DFT results

crystal, space group, system, method, remark, highest-frequency Γ mode without LO–TO splitting [cm^-1]
LaPdZnGe2, I-4m2, -1% biaxial strain in the (110) plane, GGA-PBEsol, without LO-TO splitting, 247
LaNiGe2Sn, "I4mm, tetragonal", on the lattice of LaPtGe2Sn, r²SCAN, without LO-TO splitting, 194
InCu2, "Cmcm, orthorhombic", -, HISS, without LO-TO splitting, 204
InBP2, "Pmc21, orthorhombic", -, GGA-PBEsol, without LO-TO splitting, 695
La2AgGa3, P3m1, -, PET-OMAD-S (machine-learned potential), without LO-TO splitting, 174
AgAuCl6, "R-3, rhombohedral", "-1.5% biaxial strain in the (0001) plane, other dimensions held", PBEsol+D3(BJ)-ATM, without LO-TO splitting, 320
Hg2Mg2SSe3, "P3m1, trigonal", on the lattice of Cd2Hg2SSe3, r²SCAN, without LO-TO splitting, 328
Zr6Zn2AlIn3, I4mm, -, PET-OMAD-S (machine-learned potential), without LO-TO splitting, 275
Zn6CdS7, "R3m, rhombohedral", +3.6% shear strain between [11-20] and [0001], r²SCAN, without LO-TO splitting, 347
LaRh2Zn3, P6/mmm, -1% uniaxial strain along [1-100], r²SCAN, without LO-TO splitting, 239
Ge2Sn4SiC, Amm2, -, HSE, without LO-TO splitting, 516
In2Pd2Co, "P3m1, trigonal", -, r²SCAN, doubtful; without LO-TO splitting, 211
Zn2HgCdS4, "I-4, tetragonal", -, GGA-PBEsol, without LO-TO splitting, 319
Mn2V3TaTi4, "Amm2, orthorhombic", +3% uniaxial strain along [100], PET-OMAD-S (machine-learned potential), without LO-TO splitting, 297
Al2GeSe, I-42d, +1% biaxial strain in the (001) plane, GGA-PBEsol, without LO-TO splitting, 380
Ga3Co2Ru, "P4/mmm, tetragonal", -, PET-OMat-S (machine-learned potential), without LO-TO splitting, 244
FeRu2Hf3, "P4/mmm, tetragonal", -, r²SCAN, without LO-TO splitting, 243
SnZnPtRh, "Pmmm, orthorhombic", -, PET-MAD-S 1.6 (machine-learned potential), without LO-TO splitting, 202
PdCaSi, "P4/nmm, tetragonal", -, HSE, without LO-TO splitting, 282
MgZn3SeTe3, R3m, -, GGA-PBEsol, without LO-TO splitting, 266
Ca4H6BrCl, C2/m, -0.75% biaxial strain in the (010) plane, r²SCAN, without LO-TO splitting, 1168
PbSi3CGe3, R3m, -, r²SCAN, without LO-TO splitting, 738
PdY, "Cmcm, orthorhombic", "+2.4% uniaxial strain along [010], other dimensions held", GGA-PBEsol, without LO-TO splitting, 158
Ca2SiO4, Fddd, -, r²SCAN, without LO-TO splitting, 930